Task: estimate the EAM (force field) result for Mo2 W1 (space group P$\bar{3}$m1) (+1% equibiaxial strain in (0001)).
Answer: lowest ω$_{opt}$(Γ) (< 0 if imaginary) 155.0 cm⁻¹

Task: estimate the DFT (PBEsol) result for Co2 H6 Sn1 Zr1 (space group Amm2) (+1.6% equibiaxial strain in (001)).
Answer: length of lattice vector a 4.566 angstrom, b lattice parameter 3.445 angstrom, c-axis length 10.91 angstrom, density ρ 6.458 g/cm3, average distance from each atom to its closest neighbor 1.727 angstrom and shortest center-to-vertex distance in the H coordination polyhedron 1.544 angstrom

Task: estimate the PBEsol+D3(BJ) result for LiGaO2 (space group P4/mmm).
Answer: hole effective mass (harmonic mean over directions) 1.169 m_0

Task: estimate the HSE06@PBE result for Ge5 N8 Sn1 (space group F$\bar{4}$3m).
Answer: calculated smallest valence-to-conduction band gap at the same k-point 2.580 eV

Task: estimate the rev-vdW-DF2 result for Pb3 Si5 (space group P3m1) (shear strain of +4.5% between the [11$\bar{2}$0] and [1$\bar{1}$00] directions).
Answer: average distance from each atom to its closest neighbor 2.487 angstrom, shortest center-to-vertex distance in the Si coordination polyhedron 2.314 angstrom and longest Si bond length in the first coordination shell 2.359 angstrom

Q: What does DFT (PBE) give for Ge1 O8 Si2 Zr1 (space group P3) (8 GPa)?
A: The calculated bandgap is 4.56 eV.

Task: estimate the DFT-LDA result for germanium carbide (GeC) (space group R$\bar{3}$m) (3 GPa).
Answer: CBM effective mass 0.23 m_0

Q: What does DFT (PBEsol) give for Al2 B3 Ga1 N6 (space group P3m1)?
A: The CBM effective mass is 0.59 m_0.

Task: estimate the DFT (PBEsol) result for Al1 Ga1 In2 O6 (space group P$\bar{6}$m2).
Answer: CBM effective mass 0.23 m_0

Task: estimate the WC result for Cs1 H1 I1 Na1 (space group P4mm).
Answer: atomic volume 35.8 Å3/atom

Task: estimate the PET-OMat-S (machine-learned potential) result for fluorite-type PtSn$_{2}$.
Answer: longitudinal wave speed c$_{L}$ in a polycrystal 3.105 km/s, aggregate shear-wave velocity V$_{S}$ 0.684 km/s and elastic Debye temperature θ$_{D}$ 81.36 K

Task: estimate the DFT (PBEsol) result for an atomically thin sheet of Hf1 Se2 Te2 W1 (remark: doubtful).
Answer: work function φ 4.85 eV

Q: What does DFT (PBEsol) give for O8 Pb1 Ru3 (space group C2/m) (uniaxial [001] strain of -1%)?
A: The length of lattice vector a is 9.091 angstrom, the b lattice parameter is 6.459 angstrom, the c-axis length is 4.616 angstrom, the density ρ is 7.825 g/cm3, the average distance from each atom to its closest neighbor is 1.955 angstrom and the shortest center-to-vertex distance in the O coordination polyhedron is 1.906 angstrom.

Task: estimate the rVV10 result for Hf2 S1 Se5 Zr1 (space group P3m1) (uniaxial [0001] strain of +0.5%).
Answer: E$_{strained}$ − E$_{unstrained}$ 0.079 meV/atom and uniaxial stress (+ tensile, − compressive) 0.196 GPa

Task: estimate the DFT (PBEsol) result for Bi2 Ga1 O6 Tl1 (space group P$\bar{6}$m2).
Answer: density ρ 8.825 g/cm3, average distance from each atom to its closest neighbor 2.119 angstrom, length of lattice vector a 3.747 angstrom, c-axis length 12.19 angstrom and average Tl-site bond length (2 nearest neighbors) 2.163 angstrom

Q: What does DFT (PBEsol) give for As3 S1 Se2 (space group P$\bar{3}$m1) (10 GPa)?
A: The atomic volume is 17.8 Å3/atom.

Task: estimate the DFT-LDA result for α-sodium iridate.
Answer: calculated bandgap 0.00 eV
When Na2IrO3 (C2/m) is measured, the optical gap is 0.34 eV (onset of Mott gap, approximate).

Q: What does DFT (PBEsol) give for C1 N3 Ti4 (space group R$\bar{3}$m) ((0001) biaxial strain, ε$_{∥}$ = +1.5%, ε$_{⊥}$ = 0)?
A: The average distance from each atom to its closest neighbor is 2.129 angstrom, the shortest center-to-vertex distance in the Ti coordination polyhedron is 2.125 angstrom and the longest Ti bond length in the first coordination shell is 2.156 angstrom.

Task: estimate the r2SCAN meta-GGA result for Au2 Li4 Pb1 Sn1 (space group R3m).
Answer: N(E) within ~0.2 eV of E$_{F}$ 0.238 states/eV per atom

Q: What does DFT (PBE) give for C1 N2 Nb1 Ta2 (space group Cm) (Cm ordered phase, 67% dissimilar pairs)?
A: The E$_{f}$ is -0.88 eV per atom.

Q: What does DFT (PBE) give for a sheet of BN (+2% biaxial strain in its plane)?
A: The calculated bandgap is 4.49 eV.

Task: estimate the PBE+D3(BJ) result for Mo1 S4 W1 (space group R3m) (+2.25% equibiaxial strain in (0001)).
Answer: atomic volume 17.9 Å3/atom

Task: estimate the HSE06@PBE result for Pb3S2Se (space group Immm).
Answer: calculated bandgap 0.60 eV

Q: What does DFT (PBE) give for B2 Nb2 O7 S1 (space group Cm)?
A: The atomic volume is 10.5 Å3/atom.

Task: estimate the rSCAN result for bcc iron.
Answer: B$_{0}$ 187 GPa
When Fe (Im-3m) is measured, the bulk modulus is 165 GPa.

Task: estimate the PBE+D3(BJ) result for NaLiS2 (space group P3m1) (+1.5% biaxial strain in the (0001) plane, other dimensions held).
Answer: hole effective mass (harmonic mean over directions) 1.520 m_0

Q: What does HSE06@PBE give for Ga4 Se3 Te1 (space group P3m1) (shear strain of +1.5% between the [1$\bar{1}$00] and [0001] directions)?
A: The calculated bandgap is 1.07 eV.

Task: estimate the PET-OMat-S (machine-learned potential) result for Au6 K4 S5 (space group P31m).
Answer: G$_{Hill}$ 1.99 GPa, polycrystalline Young's modulus (Hill) 5.53 GPa, C$_{11}$ 13.07 GPa, C$_{12}$ 8.97 GPa, C$_{13}$ 6.06 GPa and C$_{33}$ 8.74 GPa

Q: What does PET-OMat-S (machine-learned potential) give for Cr1 P8 V1 (space group C2) (remark: without LO-TO splitting)?
A: The ω$_{max}$(Γ) is 482 cm⁻¹.

Q: What does PET-OMat-S (machine-learned potential) give for Ir1 O4 W1 (space group Cmmm) (uniaxial [010] strain of -1.6%) (remark: doubtful: it relaxed to a cell whose proportions differ from the given one's by over 8%)?
A: The E$_{strained}$ − E$_{unstrained}$ is 3.767 meV/atom and the uniaxial stress (+ tensile, − compressive) is -6.476 GPa.

Task: estimate the PET-OMAD-S (machine-learned potential) result for Cd4 Te5 Zn1 (space group Imm2) (-3% equibiaxial strain in (001)).
Answer: atomic volume 32.2 Å3/atom

Task: estimate the DFT (PBEsol) result for Pb2SnSe2Te (space group I4mm) (-0.75% uniaxial strain along [100]).
Answer: c-axis length 18.53 angstrom, density ρ 7.690 g/cm3, average distance from each atom to its closest neighbor 2.999 angstrom, shortest center-to-vertex distance in the Se coordination polyhedron 2.952 angstrom, longest Se bond length in the first coordination shell 3.176 angstrom and ⟨ε$_{⊥}$⟩ 0.246 %